Simulation summary

1. Re2Al (space group I4/mmm): r²SCAN current spin polarization P (majority minus minority) 0.0 %, smallest principal plasma frequency 4.37 eV, highest Drude plasma frequency along any direction 5.09 eV, resistivity–MFP product 12.0 10⁻¹⁶ Ω m², resistivity–mean free path product along the most favorable axis 11.3 10⁻¹⁶ Ω m², resistivity times electron mean free path along the axis where the product is largest 13.8 10⁻¹⁶ Ω m²
2. Na$_{2}$AsS$_{2}$Cl (space group No. 7): rev-vdW-DF2 atomic volume 23 Å³/atom